Calculated properties

According to r2SCAN+rVV10, a Si dangling bond (backed by three Si, a centre of the Pb family) near the interface of HfO₂/SiO₂ bilayer on Si(110) (0.9 Å into the Si from interface 1, the upper (110) face of Si against SiO2, total charge 0, reaction: Si• + H2 → Si-H + H) (remark: one path at one site in one model; the same calculation in HSE06 missed its lab check) has a reaction energy ΔEr with non-interacting reactants and non-interacting products of 1.63 eV.
At the DFT (r2SCAN) level, a Si dangling bond back-bonded to three C atoms near the interface of SiO₂ on the polar faces of 4H-SiC (model 3) (0.6 Å into the 4H-SiC from interface 1, the Si face, (0001), of 4H-SiC against SiO2, total charge 0, reaction: Si• + HCl → Si-Cl + H) (remark: one path at one site in one model; not checked against measurements) shows a reaction energy ΔEr with non-interacting reactants and non-interacting products of 0.05 eV.